Relaxed structures from a DFT study of interstitial O near the interface of ZrO2/SiO2 on Si(001)

They can include metastable forms and reference structures, such as a clean host or a free molecule. Learned potentials proposed many of the starting structures, and made any amorphous part.

A periodic cell (H8O261Si244Zr66, charge -2), relaxed in HSE06:
579
Lattice="10.8885 10.8885 0 -10.8885 10.8885 0 1.0815 -0.3679 38.1182" pbc="T T T"
O -8.016 13.6 0.2
O 2.871 13.6 0.198
O -2.551 8.101 0.253
Si -1.412 9.257 0.277
Si -6.842 14.727 0.303
Si 4.042 14.73 0.307
O -2.554 18.987 0.258
Si -1.415 20.144 0.291
Si 1.613 1.71 0.444
Si 2.017 7.038 0.377
Si 1.608 12.603 0.438
Si 2.016 17.928 0.383
Si -3.676 6.965 0.524
Si -6.766 9.376 0.455
Si 4.121 9.376 0.453
Si -3.678 17.849 0.521
Si -1.698 3.558 0.65
Si -3.37 12.672 0.587
Si 7.514 12.67 0.6
Si -1.697 14.45 0.642
Si 0.26 8.136 1.559
Si -8.043 10.929 1.65
Si 2.842 10.93 1.644
Si 0.26 19.024 1.566
Si 3.037 5.449 1.73
Si -2.393 10.894 1.73
Si 8.493 10.893 1.742
Si -5.2 13.658 1.679
Si 5.684 13.662 1.685
Si 3.035 16.339 1.735
Si -2.567 5.373 1.826
Si -5.239 8.183 1.779
Si 5.648 8.181 1.777
Si -2.568 16.26 1.825
Si 0.117 2.744 1.881
Si 0.115 13.635 1.878
Si -1.084 6.783 3.012
Si -9.345 9.518 3.021
Si 1.543 9.518 3.017
Si -6.598 12.255 3
Si 4.286 12.255 3
Si -1.086 17.669 3.014
Si 1.576 4.145 3.086
Si -6.536 6.786 3.147
Si 4.351 6.784 3.146
Si -3.836 9.562 3.069
Si 7.048 9.558 3.074
Si 1.574 15.033 3.087
Si -1.091 1.277 3.217
Si -3.95 4.096 3.183
Si -1.092 12.165 3.211
Si -3.95 14.98 3.181
Si -7.961 8.177 4.407
Si -2.465 8.152 4.388
Si 2.925 8.176 4.406
Si -5.24 10.905 4.405
Si 5.644 10.904 4.407
Si -7.943 13.616 4.397
Si 2.943 13.615 4.398
Si -2.466 19.038 4.391
Si -2.524 2.695 4.458
Si 0.229 5.477 4.457
Si -10.616 10.82 4.516
Si 0.271 10.82 4.512
Si -2.524 13.581 4.457
Si 0.228 16.362 4.458
Si -5.233 5.455 4.557
Si -5.233 16.341 4.555
Si -1.138 4.079 5.79
Si 4.268 4.066 5.825
Si -3.814 6.823 5.82
Si 1.583 6.83 5.8
Si -6.584 9.53 5.778
Si -1.135 9.482 5.815
Si 4.3 9.529 5.78
Si -9.264 12.245 5.805
Si -3.889 12.237 5.802
Si 1.62 12.245 5.804
Si 6.998 12.238 5.801
Si -1.139 14.963 5.79
Si 4.267 14.955 5.823
Si -3.815 17.707 5.822
Si 1.585 17.717 5.797
Si -1.134 20.369 5.815
Si 0.232 2.714 7.148
Si -2.507 10.87 7.134
Si 8.381 10.871 7.131
Si -2.479 5.436 7.181
Si 2.926 5.458 7.156
Si 0.223 8.144 7.186
Si -5.208 8.179 7.156
Si 5.678 8.177 7.155
Si -7.916 10.892 7.177
Si 2.967 10.892 7.178
Si -5.233 13.602 7.161
Si 0.23 13.601 7.151
Si 5.654 13.605 7.159
Si -2.479 16.319 7.181
Si 2.927 16.347 7.155
Si 0.227 19.029 7.183
Si -1.152 1.346 8.489
Si -3.87 4.07 8.515
Si 1.578 4.098 8.51
Si -6.573 6.796 8.507
Si 4.314 6.795 8.509
Si -9.293 9.51 8.512
Si -3.841 9.531 8.523
Si 1.589 9.515 8.518
Si 7.046 9.532 8.518
Si -6.555 12.25 8.545
Si -1.154 12.234 8.496
Si 4.33 12.254 8.541
Si -3.869 14.952 8.517
Si 1.578 14.989 8.507
Si -1.127 6.791 8.557
Si -1.123 17.676 8.552
Si 11.081 10.85 9.836
Si 2.972 2.768 9.857
Si -5.218 5.436 9.879
Si 0.227 5.425 9.906
Si 5.668 5.427 9.877
Si -7.913 8.165 9.878
Si -2.502 8.161 9.902
Si 2.973 8.168 9.877
Si 8.388 8.158 9.889
Si -5.173 10.895 9.893
Si 0.188 10.854 9.851
Si 5.714 10.901 9.885
Si -2.521 13.578 9.878
Si 8.369 13.582 9.87
Si 2.972 13.663 9.855
Si 0.228 16.312 9.908
Si 1.583 1.355 11.086
Si 1.58 12.26 11.089
Si -1.184 4.065 11.219
Si -3.878 6.8 11.246
Si 1.608 6.802 11.232
Si 7.012 6.796 11.231
Si -6.506 9.511 11.222
Si 4.378 9.523 11.214
Si -1.185 14.957 11.221
Si 1.608 17.691 11.237
Si 4.339 4.087 11.29
Si -1.16 9.521 11.289
Si 9.733 9.518 11.268
Si -3.84 12.228 11.313
Si 7.046 12.238 11.302
Si 4.337 14.987 11.287
Si 0.194 2.626 12.446
Si -7.899 10.951 12.417
Si 2.994 10.973 12.412
Si 0.195 13.529 12.458
Si -2.53 5.444 12.602
Si 2.987 5.499 12.622
Si 0.249 8.153 12.596
Si 5.709 8.162 12.638
Si -2.538 16.332 12.598
Si 2.991 16.394 12.631
Si 0.238 19.042 12.591
Si -5.177 8.163 12.667
Si -2.536 10.83 12.726
Si 8.359 10.831 12.692
Si -5.193 13.599 12.684
Si 5.703 13.622 12.675
Si 1.564 4.006 13.712
Si 1.701 9.594 13.746
Si 1.552 14.925 13.729
Si -9.2 9.582 13.753
Si -1.12 6.785 13.949
Si -6.588 12.172 13.948
Si 4.3 12.215 13.938
Si 9.8 12.185 13.936
Si -1.143 17.69 13.946
Si -1.081 12.194 13.951
Si -6.609 6.908 14.083
Si 4.282 6.909 14.056
Si 7.043 9.462 14.141
Si -3.864 14.993 14.056
Si 7.027 15.006 14.065
Si -3.847 9.452 14.192
Si 2.643 2.484 15.09
Si 0.082 5.134 15.074
Si 2.643 13.412 15.1
Si 0.062 16.059 15.088
Si 0.571 0.153 15.169
Si -2.153 2.933 15.206
Si -7.598 8.759 15.243
Si 3.358 8.804 15.192
Si 5.16 10.418 15.204
Si 0.595 11.056 15.171
Si -2.148 13.836 15.218
Si 5.859 5.751 15.349
Si -5.767 10.376 15.258
Si -5.014 5.767 15.38
Si -2.585 7.813 15.507
Si 8.255 7.832 15.482
O 1.57 1.365 15.597
O 1.591 12.272 15.598
O -1.01 4.029 15.655
O -1.03 14.957 15.667
O -3.783 6.752 15.796
O 7.071 6.755 15.767
H 0.915 5.747 16.127
H 0.841 16.685 16.175
O 3.063 3.275 16.437
O 3.038 14.219 16.446
O -2.693 13.074 16.547
O 8.167 13.06 16.533
O 0.38 10.225 16.564
H 5.431 10.823 16.612
O 0.319 21.106 16.558
O 2.657 8.762 16.69
H -5.494 10.817 16.654
O 2.491 19.524 16.694
O 5.117 5.412 16.754
O 5.135 16.341 16.793
O -1.868 8.039 16.97
O -1.982 18.988 16.963
Si 1.39 9.367 17.525
Si 1.284 20.23 17.553
O -0.752 5.812 17.855
O -4.379 14.472 17.886
O 6.493 14.481 17.885
Si 2.606 3.327 17.994
Si -3.013 13.615 18.048
Si 7.842 13.601 18.029
Si 2.577 14.289 18.002
O -0.872 16.813 18.005
O 1.087 3.916 18.117
Si -0.905 7.398 18.134
O 0.538 8.117 18.065
O 1.074 14.926 18.124
Si 5.328 4.646 18.162
Si 5.33 15.56 18.195
Si -1.118 18.399 18.226
O 0.329 19.118 18.221
O -1.674 3.449 18.511
O -1.648 14.378 18.512
O 3.849 4.16 18.646
Si -0.373 4.443 18.649
O -8.243 12.74 18.607
O 2.593 12.803 18.603
O -8.938 10.242 18.703
O 1.953 10.268 18.736
O 3.84 15.087 18.661
Si -0.393 15.415 18.697
O -3.437 12.418 19.002
O 7.391 12.426 19.009
O 5.932 5.572 19.338
O -4.933 5.56 19.388
O -1.46 7.549 19.634
Si -8.873 11.614 19.571
Si 2.003 11.664 19.575
O -1.901 18.648 19.64
O 0.499 1.196 19.927
O 0.482 12.115 19.932
O 6.566 10.126 20.017
O -0.232 4.75 20.21
O -4.335 10.251 20.199
Si 7.461 11.461 20.301
O -0.198 15.674 20.263
Si -3.476 11.62 20.415
O 9.047 11.134 20.453
O -1.891 11.311 20.66
O -8.033 11.464 20.916
O 2.881 11.535 20.912
Si -4.523 16.128 20.872
Si -4.663 5.306 20.966
Si -0.577 1 21.099
O -3.074 15.49 21.143
Si -1.48 7.824 21.227
Si -0.54 11.979 21.163
Si -1.7 18.925 21.243
O -3.135 4.916 21.398
Zr 5.947 8.848 21.381
O 5.223 15.01 21.495
O -5.633 15.133 21.516
O -0.473 19.833 21.541
O 6.356 6.715 21.555
O -3.031 7.982 21.607
O 3.189 5.804 21.744
O -0.612 9.049 21.677
Zr -4.762 9.065 21.704
O 7.025 12.135 21.692
O -4.05 12.465 21.654
O -4.958 6.648 21.777
O 3.268 16.73 21.8
O -0.937 2.415 21.865
Zr -1.149 4.457 21.894
O 4.099 8.264 21.892
Zr -1.183 15.416 21.91
O -0.811 13.386 21.979
O 7.857 8.64 22.052
O -1.59 17.534 22.124
O 2.863 3.182 22.229
O 1.51 7.762 22.21
O -6.73 8.416 22.185
Si 3.863 4.427 22.277
O -1.213 6.576 22.294
O 2.799 14.116 22.261
Si 3.867 15.312 22.307
O 1.588 18.629 22.273
Si 2.973 7.241 22.439
O 0.168 11.242 22.424
O 10.886 11.155 22.421
Si 3.069 18.161 22.524
O 5.36 10.31 22.668
O -5.974 10.648 22.78
Zr -7.69 11.924 22.819
Zr 3.09 11.979 22.842
O -3.554 10.056 22.91
O 0.392 4.709 23.192
Zr -3.331 6.544 23.226
Zr 0.64 9.294 23.195
Zr 0.638 20.12 23.201
O 0.376 15.751 23.257
Zr 7.559 6.689 23.406
O 2.563 10.013 23.353
O -8.467 10.035 23.465
Zr -4.29 11.737 23.534
Zr 6.553 11.788 23.612
O 4.844 12.856 23.679
O 1.546 1.837 23.768
O -6.096 12.969 23.799
O 3.816 4.686 23.92
O 1.59 12.763 23.858
O -4.446 15.973 23.949
Zr -0.472 1.56 24.035
O -2.037 4.82 23.979
O -4.439 5.004 23.991
O 3.847 15.515 23.963
O -2.064 15.827 24.008
O 3.305 7.284 24.105
O 5.846 7.669 24.112
Zr -0.48 12.485 24.072
O 8.378 12.9 24.076
O -2.457 12.99 24.084
Zr 1.863 3.803 24.247
O -4.978 7.65 24.169
Zr 4.391 9.259 24.24
O 3.315 18.119 24.208
Zr -6.571 9.293 24.283
Zr 1.836 14.779 24.279
Zr -0.491 6.078 24.68
O 0.531 7.905 24.748
O -2.242 7.398 24.767
O 0.528 18.739 24.789
O -0.232 10.671 24.855
O 10.589 10.669 24.881
Zr -0.498 16.943 24.857
O -2.206 18.375 24.888
O 6.204 10.204 24.992
Zr 4.997 5.986 25.095
Zr -3.423 14.53 25.125
Zr 5.05 16.908 25.101
O -4.946 10.215 25.157
O 3.686 11.234 25.199
Zr 7.513 14.53 25.155
O -7.348 11.273 25.273
O 0.092 3.085 25.364
O 0.089 14.009 25.381
O 1.337 5.539 25.466
O -4.288 12.602 25.631
O 6.557 12.609 25.625
O 1.339 16.394 25.601
Zr -6.36 13.094 25.798
Zr 4.52 13.146 25.826
O 2.684 3.055 26.004
O 2.692 13.942 26.02
Zr 2.077 7.341 26.103
O 3.672 8.788 26.132
O 5.584 14.931 26.111
O -5.329 14.959 26.075
O -7.261 8.8 26.202
Zr 2.107 18.238 26.154
O -4.223 6.312 26.486
O 6.644 6.343 26.468
O -2.328 9.795 26.525
O -1.112 6.068 26.607
O 3.695 6.067 26.625
O 8.569 9.795 26.657
O -1.157 16.924 26.731
O 3.739 16.959 26.653
Zr -2.618 7.62 26.762
Zr 8.262 7.621 26.899
Zr -0.424 10.416 26.895
Zr 10.488 10.47 26.93
Zr -4.131 10.69 26.863
Zr 6.783 10.701 26.87
O 1.269 9.168 26.999
Zr 3.002 10.504 27.022
O 1.444 11.702 27.024
O -2.931 14.679 27.035
O 1.221 20.049 27.044
O 1.414 0.821 27.09
O -2.907 3.782 27.064
Zr -7.894 10.52 27.068
O -0.999 1.508 27.192
Zr 0.905 2.763 27.232
O -0.988 12.361 27.169
Zr 0.913 13.642 27.27
O -6.176 11.793 27.497
O 4.692 11.828 27.467
O -4.363 8.852 27.73
O 6.454 8.881 27.709
Zr -4.401 4.942 28.025
O -0.915 8.04 28.027
Zr -4.431 15.829 28.001
O 1.786 6.853 28.159
O 1.866 17.79 28.215
O -0.96 18.845 28.174
O -0.511 3.978 28.318
O -3.654 12.056 28.343
O 7.239 12.072 28.312
O -0.533 14.838 28.344
O 2.222 3.772 28.46
Zr -2.045 13.402 28.516
O 2.22 14.695 28.463
Zr 3.307 5.49 28.615
O -2.831 6.202 28.64
Zr 8.879 13.429 28.568
O -6.013 14.597 28.619
O 4.885 14.59 28.637
Zr 3.344 16.4 28.629
Zr -0.906 5.955 28.739
O -2.909 17.095 28.688
Zr -0.976 16.788 28.89
O -5.691 6.421 29.006
O 5.145 6.43 28.981
O 2.784 9.681 29.009
O -0.289 10.376 29.021
O 10.573 10.359 29.046
Zr 0.81 8.571 29.101
O -8.146 9.696 29.07
Zr 0.792 19.433 29.14
Zr -5.323 12.79 29.333
Zr 5.582 12.8 29.35
Zr -5.094 8.349 29.54
Zr 5.75 8.35 29.537
O 0.884 12.799 29.544
O 0.824 1.926 29.595
O -3.62 14.382 29.561
O 7.271 14.373 29.582
O -5.504 10.498 29.821
O 5.37 10.507 29.814
O -7.196 12.41 30.047
O 3.704 12.413 30.05
O 0.078 7.035 30.228
O 0.122 17.861 30.285
Zr 2.313 2.981 30.36
O -1.667 12.777 30.427
Zr 2.342 13.888 30.354
O 2.813 5.142 30.513
O 9.178 12.731 30.457
O 2.866 16.023 30.534
O -3.505 8.226 30.576
O 7.353 8.253 30.563
Zr -7.292 10.368 30.689
Zr 3.572 10.375 30.67
Zr -0.024 11.412 30.739
Zr 10.843 11.39 30.768
O -1.357 4.58 30.988
O 0.931 9.399 31.034
O -1.363 15.536 30.968
O -6.447 8.499 31.097
O 4.418 8.507 31.085
O 0.873 20.268 31.069
O -5.05 13.379 31.424
O 5.832 13.383 31.436
Zr -2.992 14.147 31.546
Zr 7.902 14.147 31.575
O 1.927 0.872 31.798
O 1.933 11.779 31.794
O 1.073 3.692 31.899
O 1.058 14.599 31.85
Si -3.19 8.44 32.139
Si 7.685 8.452 32.126
O 3.533 3.437 32.211
Si -0.307 4.489 32.185
O 3.514 14.309 32.24
Si -0.312 15.397 32.17
O -3.824 4.95 32.291
Zr 0.255 7.909 32.286
O -3.823 15.837 32.284
Zr 0.245 18.786 32.319
O 2.408 7.242 32.435
O -1.725 7.904 32.419
O 2.406 18.127 32.446
O -1.743 18.788 32.4
O -3.451 9.986 32.516
O 7.433 9.994 32.52
O -1.024 10.992 32.45
O 9.859 11.002 32.495
Zr 2.512 5.211 32.622
Zr 2.51 16.099 32.629
Si -6.068 13.508 32.686
Si 4.818 13.506 32.7
O 0.338 5.851 32.757
O -3.062 12.633 32.826
O 0.334 16.728 32.801
O -7.689 9.866 32.903
O 3.192 9.87 32.891
O 7.813 12.64 32.867
O -4.368 7.614 32.978
O 6.508 7.618 32.96
Zr -6.822 7.986 33.145
Zr 4.06 7.992 33.143
Si -2.487 11.162 33.104
Si 8.39 11.167 33.13
O -6.664 12.049 33.091
O 4.232 12.043 33.107
O 4.739 5.976 33.167
Si -8.164 11.387 33.174
Si 2.727 11.393 33.171
O 4.743 16.863 33.178
Si -4.503 5.966 33.305
Si 6.382 5.969 33.293
O -1.073 14.493 33.315
O -1.062 3.608 33.352
O -5.469 14.203 34.042
O 0.302 8.708 34.123
O 5.419 14.208 34.051
O 0.291 19.606 34.142
O 1.915 0.8 34.51
O 1.913 11.692 34.505
O 2.413 5.234 34.595
O 2.421 16.122 34.603
O -3.688 5.847 34.72
O -2.615 10.979 34.733
O -3.693 16.749 34.711
O 8.251 10.969 34.757
Si -0.877 3.446 34.986
O 3.409 7.642 35.015
Si -0.883 14.339 34.955
O 3.41 18.532 35.021
O 0.633 13.782 35.338
O 0.64 2.889 35.363
O -1.625 7.462 35.465
O -2.071 13.403 35.489
O 8.824 13.392 35.516
O -1.255 15.802 35.528
O -1.628 18.355 35.474
O 3.495 2.528 35.565
O -1.252 4.908 35.561
Si 2.441 6.476 35.621
Si -0.132 8.137 35.553
O 3.489 13.424 35.565
Si -5.771 13.679 35.562
Si 5.112 13.686 35.571
Si 2.444 17.366 35.627
Si -0.134 19.027 35.57
Si 1.969 1.941 35.66
Si -2.402 6.061 35.69
O -4.671 12.469 35.717
O 6.212 12.478 35.735
Si 1.963 12.837 35.652
Si -2.405 16.952 35.682
Si -3.06 12.143 35.752
Si 7.82 12.142 35.772
O 0.941 6.999 35.951
O 0.941 17.887 35.955
O -0.089 9.216 36.807
O -5.446 14.671 36.825
O 5.434 14.683 36.831
O -0.088 20.106 36.822
O 1.9 1.222 37.118
O 2.881 5.9 37.086
O 1.889 12.123 37.112
O 2.878 16.79 37.093
O -3.038 6.013 37.189
O -3.033 16.892 37.184
O -2.735 11.672 37.26
O 8.141 11.666 37.279
H -0.127 3.626 37.449
H -5.035 9.582 37.366
H 5.854 9.582 37.365
H -0.128 14.521 37.441
O -6.769 7.879 38.106
O 4.121 7.878 38.1
